Q: What does DFT-r2SCAN give for boron incorporated interstitially at the boundary between (131) twins in the C54 phase of TiSi2 (1.37 solute atoms per nm², with a the shortest axis and c the longest) (remark: not checked against measurements)?
A: The E_seg at the most stable site vs. the same site type in bulk TiSi2 (negative if bound) is -0.32 eV.

Task: estimate the HSE06 on r2SCAN geometries result for an O atom (bonded to 1 Ga and 2 Zn; 3.32 Å from the defect) at an O vacancy holding one H (charge -1; as H on metal; the missing O was bonded to 4 Zn; nearest metals Zn at 1.6 Å, Zn at 1.8 Å, Zn at 1.9 Å, Zn at 2.1 Å and Zn at 2.9 Å) in amorphous GaZnO_x (Ga/Zn = 1/2) (remark: such values missed their lab check; a learned potential made the glass; it may ionize in a larger cell; metals trap two of the electrons, and in HSE06 such forms are almost never as stable as charge +1).
Answer: ¹⁷O quadrupole coupling C_Q (eQV_zz/h) 5.63 MHz

Q: What does r2SCAN+rVV10 give for the reaction [C2H3O2]* + HfI4 → I* + [C2H3O2]HfI3 at a full inhibitor layer of acetic acid (bound by AcOH + NH2* → C2H3O2* + NH3; 4.3 per nm²) on amorphous Si3N4 with surface densities of 4.3 NH2 and 4.3 NH per nm² (1.16 nm² cell) (remark: one patch of a glass that a learned potential made; the slab has a lower form)?
A: The reacting Hf···O separation at the transition state is 2.08 Å, the reacting I···Si separation at the transition state is 2.81 Å, the reacting Hf···I separation at the transition state is 2.89 Å and the reacting O···Si separation at the transition state is 2.44 Å.

Task: estimate the r2SCAN+rVV10 result for Pt(MeCp)Me3 adsorbed on bare NiSi(010), in the setting Pnma, whose b is the shortest axis (coverage 0.89 per nm², intact) (remark: partly dissociated, with a bond stretched by over 18%; the thin slab distorts; the surface is metastable, as it has a lower form; at best metastable, as a reacted form is lower in r2SCAN+rVV10).
Answer: net Bader charge of the adsorbate -0.54 e and ΔΦ -0.71 eV